DFT results

formula	case	functional	remark	result
added Y atom in a-SiO2	charge state q = +1, electron chemical potential at midgap, average over the cells' most stable sites	HSE06 on r²SCAN geometries	not checked against measurements; a learned potential made the glass	solution energy (against a free Y atom) -5.40 eV
gas-phase reaction [Sc(OMe)3]2 → 2 Sc(OMe)3	-	ωB97M(2)//PBE0-D3(BJ)	not checked against measurements	dissociation enthalpy at 298 K 264.5 kJ/mol